Computed values

Within HSE06 on r2SCAN geometries, SiC [#216] (under a constant hydrostatic pressure of 8 GPa, in tension along [100], other stresses relaxed, stress and strain counted from the hydrostatic state) (remark: on a coarse k-mesh that may miss the band edges) is found to have a band gap at the r2SCAN maximum stress of 0.00 eV.